DFT results

formula	symmetry	case	theory	remark	defect-induced change in the 2p binding energy of one gallium atom 2.7 Å from the center of the defect (initial-state model, relative to the perfect crystal) [eV]	initial-state Zn 2p core-level binding-energy shift relative to the perfect crystal, averaged over 2 atoms 2.7 Å from the defect center [eV]	initial-state Zn 2p core-level binding-energy shift relative to the perfect crystal, averaged over 2 atoms 3.3 Å from the defect center [eV]	defect-induced change in the 2p binding energy of one gallium atom 3.5 Å from the center of the defect (initial-state model, relative to the perfect crystal) [eV]	initial-state Zn 2p core-level binding-energy shift relative to the perfect crystal, averaged over 2 atoms 4.1 Å from the defect center [eV]
InGaZnO<sub>4</sub>	P2/m	V<sub>Ga</sub>-V<sub>O</sub>, -1 charge state, Ga and Zn arranged in ordered rows, O site with distances O–Ga 1.88–2.15 Å (×2) and O–Zn 1.97 Å (×2)	DFT (r2SCAN)	such values missed their lab check, which had only other elements	-0.15	0.81	-0.92	-0.69	-0.69